tetragonal perovskite O3PbTi ([100] axis strained uniaxially by +2.4%) was studied in PBE, where its E_strained − E_unstrained equals 2.918 meV atom⁻¹ and its uniaxial normal stress (compression negative) equals 2.784 GPa. Within non-SCC DFTB (tight binding), O2Si in C2 (+1.5% biaxial strain in (001), no Poisson relaxation) is found to have an E_strained − E_unstrained of 3.421 meV atom⁻¹ and an average in-plane normal stress (+ tensile, − compressive) of 2.231 GPa. Ge5Se2SnTe4 in Cm ([001] axis strained uniaxially by +2%) was studied in LDA, where its E_strained − E_unstrained equals 3.285 meV atom⁻¹ and its uniaxial normal stress (compression negative) equals 1.953 GPa. NaFeN in P63mc (-1% biaxial strain in the (10-10) plane) was studied in PBE, where its E_strained − E_unstrained equals 1.394 meV atom⁻¹ and its average in-plane normal stress (+ tensile, − compressive) equals -1.677 GPa. A sheet of Hf3TaS6Se2 (+3% biaxial strain in its plane) was studied in MACE-MPA-0 (machine-learned potential), where its E_strained − E_unstrained equals 17.75 meV atom⁻¹ and its average in-plane stress σ_2D (+ tensile, − compressive) equals 2.295 N/m. Mo3ReS5Se3 in Cm (biaxially strained by +2.4% in the (100) plane) was studied in PBE+D3(BJ), where its E_strained − E_unstrained equals 12.82 meV atom⁻¹ and its average in-plane normal stress (+ tensile, − compressive) equals 4.545 GPa. Within PET-MAD-S 1.6 (machine-learned potential), GeN4Si2 in Pm (biaxially strained by +3% in the (001) plane) is found to have an E_strained − E_unstrained of 25.69 meV atom⁻¹ and an average in-plane normal stress (+ tensile, − compressive) of 12.11 GPa. LaLuO3 in P3m1 ([11-20] axis strained uniaxially by -0.75%) was studied in PBE, where its E_strained − E_unstrained equals -0.067 meV atom⁻¹ and its uniaxial normal stress (compression negative) equals 0.089 GPa. Within PET-MAD-S 1.6 (machine-learned potential), AlAs3Ga2 in P3m1 (biaxially strained by -1.2% in the (0001) plane) is found to have an E_strained − E_unstrained of 3.190 meV atom⁻¹ and an average in-plane normal stress (+ tensile, − compressive) of -1.938 GPa. Within r2SCAN, In6O12W in R-3 ([11-20] axis strained uniaxially by +1%) is found to have an E_strained − E_unstrained of 0.544 meV atom⁻¹ and a uniaxial normal stress (compression negative) of 1.571 GPa. Within PET-OMAD-S+D3(BJ) (machine-learned potential), SSe3W2 in Cm (+2.4% biaxial strain in (001), no Poisson relaxation) is found to have an E_strained − E_unstrained of 17.98 meV atom⁻¹ and an average in-plane normal stress (+ tensile, − compressive) of 6.223 GPa. Within r2SCAN, wurtzite InSb in P63mc (biaxially strained by +1.6% in the (0001) plane) is found to have an E_strained − E_unstrained of 5.170 meV atom⁻¹ and an average in-plane normal stress (+ tensile, − compressive) of 1.421 GPa. HgPb2Sn2Te5 in P4mm (+2% biaxial strain in (001), no Poisson relaxation) was studied in PET-OMAD-S (machine-learned potential), where its E_strained − E_unstrained equals 7.446 meV atom⁻¹ and its average in-plane normal stress (+ tensile, − compressive) equals 1.925 GPa. Within SevenNet-l3i5 (machine-learned potential), AsSbSiZn in R3m (biaxially strained by -0.5% in the (0001) plane) is found to have an E_strained − E_unstrained of 0.270 meV atom⁻¹ and an average in-plane normal stress (+ tensile, − compressive) of -0.351 GPa. Co3NiSi8 in I4/mmm (biaxially strained by +2% in the (001) plane) was studied in PET-OMat-S (machine-learned potential), where its E_strained − E_unstrained equals 5.956 meV atom⁻¹ and its average in-plane normal stress (+ tensile, − compressive) equals 3.687 GPa. As2Ga2InSb in Imm2 (biaxially strained by +1% in the (001) plane) was studied in r2SCAN, where its E_strained − E_unstrained equals 1.529 meV atom⁻¹ and its average in-plane normal stress (+ tensile, − compressive) equals 0.912 GPa. AlFe2Mn in R-3m (biaxially strained by +2% in the (11-20) plane) was studied in LDA (remark: doubtful), where its E_strained − E_unstrained equals 12.82 meV atom⁻¹. Within SevenNet-l3i5 (machine-learned potential), Ge9Sn2Si in Cm (+0.75% uniaxial strain along [001]) is found to have an E_strained − E_unstrained of 0.278 meV atom⁻¹ and a uniaxial normal stress (compression negative) of 0.468 GPa. Within PBEsol, BaCaO6Ti2 in P4/mmm (uniaxially strained by +2% along [001], zero transverse strain) is found to have an E_strained − E_unstrained of 4.757 meV atom⁻¹ and a uniaxial normal stress (compression negative) of 6.198 GPa. Cu2MgSe2 in P-4m2 ([100] axis strained uniaxially by -0.5%) was studied in PBEsol, where its E_strained − E_unstrained equals 0.102 meV atom⁻¹ and its uniaxial normal stress (compression negative) equals -0.333 GPa. HgMgSeTe in R3m ([1-100] axis strained uniaxially by -3%) was studied in r2SCAN, where its E_strained − E_unstrained equals 3.744 meV atom⁻¹ and its uniaxial normal stress (compression negative) equals -1.237 GPa. Within PET-OMAD-S (machine-learned potential), CGe2Si4 in Cm (biaxially strained by -1% in the (010) plane) is found to have an E_strained − E_unstrained of 2.241 meV atom⁻¹ and an average in-plane normal stress (+ tensile, − compressive) of -2.111 GPa. Li3PS4 in I-42m ([110] axis strained uniaxially by +2%) was studied in RPBE+D3, where its E_strained − E_unstrained equals 0.446 meV atom⁻¹ and its uniaxial normal stress (compression negative) equals 0.395 GPa. Se2Si in Ibam ([001] axis strained uniaxially by -1.2%) was studied in PET-OMAD-S+D3(BJ) (machine-learned potential), where its E_strained − E_unstrained equals 1.163 meV atom⁻¹ and its uniaxial normal stress (compression negative) equals -1.081 GPa.